- A15 Ti3Sb: DFT-PBE unit cell dimension a 5.219 angstrom, mass per unit volume 6.198 g/cc, mean distance to the closest neighbouring atom 2.687 angstrom; vs measured: a = 5.217 Å (A15)